Simulation summary

| formula | symmetry | system | theory | result |
|---|---|---|---|---|
| AlAs | F-43m | recoiling Al atom, bonded to 4 As, 144-atom cell at 0 K, kicked along [1 1 0.17], 28° from pointing at a bonded neighbour, on a line that passes 0.5 Å from the Al atom 4.0 Å ahead | r2SCAN molecular dynamics | farthest excursion of the struck atom (after a recoil of 6.91 eV) 2.18 Å; farthest excursion of the struck atom (after a recoil of 8.29 eV) 2.46 Å; farthest excursion of the struck atom (after a recoil of 9.95 eV) 2.66 Å; farthest excursion of the struck atom (after a recoil of 11.9 eV) 2.88 Å; farthest excursion of the struck atom (after a recoil of 14.3 eV) 3.19 Å; farthest excursion of the struck atom (after a recoil of 15.7 eV) 3.49 Å |
| cubic BN | F-43m, no. 216 | B primary knock-on atom (PKA), bonded to 4 N, 184-atom cell at 0 K, kicked about 3° off [110], 38° from pointing at a bonded neighbour, on a line that passes 0.1 Å from the B atom 2.5 Å ahead | r2SCAN molecular dynamics | farthest excursion of the struck atom (after a recoil of 74 eV) 3.80 Å; farthest excursion of the struck atom (after a recoil of 81 eV) 3.78 Å; farthest excursion of the struck atom (after a recoil of 88.7 eV) 3.79 Å |